Sc3Pd2 (R-3), W substituting for Sc (10-fold site), 1 in 18 by PET-OMat-S (machine-learned potential) → substitution energy 2.5 eV
Ga2InTe3 (Cm, No. 8), atomically thin sheet, 1-layer slab by r2SCAN+rVV10 → electron affinity χ 3.5 eV
MoTiNb2C4 (I-4m2, No. 119), point defect Ag_Mo, 1-in-4 replacement by PET-OMat-S (machine-learned potential) → substitution energy 4.1 eV
SnZrS3Te (P3m1, No. 156) by rev-vdW-DF2 → electronic DOS in a window of about ±0.4 eV centered on the Fermi energy 0.163 states/eV per atom
In4GaAl2N7 (Cm), neutral In vacancy (site 4 of 4), 28-atom cell by PBEsol → theoretical energy gap between occupied and unoccupied states 0.000 eV
AlB5N6 (C2), Ga substituting for B (site 2 of 3), 1 in 20 by SOGGA (remark: doubtful: it includes the strain energy of another functional's geometry) → substitution energy 2.5 eV
W4STe7 (Cm), neutral W vacancy (site 2 of 4), 24-atom cell by HSE06 → theoretical energy gap between occupied and unoccupied states 0.000 eV
USbSe (100) (P4/nmm, No. 129), 6.1 Å thick by r2SCAN (remark: doubtful: differences from other cells or methods may come from unequal k-meshes, smearings or other settings) → maximum spin magnetic moment on a single atom 2.512 Bohr magnetons
BaPd6Sb4 (P-6m2), neutral Sb-on-Pd antisite (11-fold site), 33-atom cell by HSE06 → electronic DOS in a window of about ±0.4 eV centered on the Fermi energy 0.337 states/eV per atom
Hf2Se3Te (Pm, No. 6), atomically thin sheet, 1-layer slab by mBEEF → ionization energy 5.4 eV
NiPt2Ta (100) (Pmmn, No. 59), 4.4 Å thick by EAM (force field) → surface energy per unit area 2.0 J m⁻²
Sn2Zn3MgO8 (C2/m, No. 12), neutral point defect V_O (next to 1 Mg, 2 Sn and 1 Zn), 28-site supercell by optB88-vdW → theoretical max. energy gap near E_F 1.001 eV, theoretical energy gap between occupied and unoccupied states 1.001 eV
Bi5Hf4Sb3 (Fmm2, No. 42) by HSE06 → V/N 26 Å³/atom
Ca2Mg3Ag (P63/mmc), (10-10) surface, 10.5 Å film by HSE06 → workfunction 3.1 eV
K2PtTe2 (C2/m), P substituting for Te, 1 in 14 by PET-OMat-S (machine-learned potential) → substitution energy 1.0 eV
Al2PtRh (Cmmm, No. 65), neutral point defect Rh_Al, 32-atom simulation cell, with respect to the elemental phases by MS-PBEl (remark: doubtful: it includes the strain energy of another functional's geometry) → E_form 1.6 eV
GaAg6Au5, (001)-oriented film, film thickness ca. 12 Å, Miller indices {110} referred to the underlying tetragonal lattice by HSE06 → theoretical band gap 0.0 eV
AgSbSe (010) (Pnma, No. 62), 6.4 Å thick by r2SCAN → surface energy per unit area 0.3 J m⁻²
PbSnCrHf6 (P-6, No. 174) by vdW-DF-cx → electronic DOS in a window of about ±0.4 eV centered on the Fermi energy 0.863 states/eV per atom
Zn2SeMoO7 (P21, No. 4) by RS-DDH → theoretical max. energy gap near E_F 6.467 eV, theoretical energy gap between occupied and unoccupied states 6.467 eV
La4Si2Sb (I-42d, No. 122), point defect Ge_Si, 1-in-8 replacement by TM (remark: doubtful: it includes the strain energy of another functional's geometry) → substitution energy -0.4 eV
Al3Ga5As8 (R3m, No. 160), point defect Pb_Al (site 2 of 3), 1-in-9 replacement by WC (remark: doubtful) → theoretical max. energy gap near E_F 0.495 eV
TiNi3 (I4/mmm) by PBEsol → formation energy -0.4 eV per atom; vs experiment: TiNi3 (hexagonal, P63/mmc): formation enthalpy = -139.3 kJ/mol (298 K)
CuAgCs2Br5Cl (I4mm, No. 107) by SevenNet-l3i5 (machine-learned potential) → formation energy -1.0 eV per atom